Calculated properties

Q: What does r2SCAN+rVV10 give for an individual Cu atom on an uncovered TaC(100) substrate?
A: The shortest distance to an C atom at the transition state of the lowest-barrier hop is 2.52 angstrom, the h_TS of the easiest hop (zero at the clean surface's outermost atom) is 1.92 angstrom, the Bader partial charge at the lowest-barrier hop's transition state is -0.16 e and the absolute Hirshfeld spin moment of the adatom at the saddle point of the easiest hop is 0.00 μB.

Task: estimate the r2SCAN+rVV10 result for an adsorbed Pt monomer on graphene.
Answer: d(ad–C), shortest, most stable site 2.07 angstrom, adsorption height at the most stable site, measured from the clean surface's topmost atom 2.22 angstrom, Bader charge in the most favourable adsorption site 0.02 e and absolute Hirshfeld spin moment of the adatom at its most stable site 0.00 μB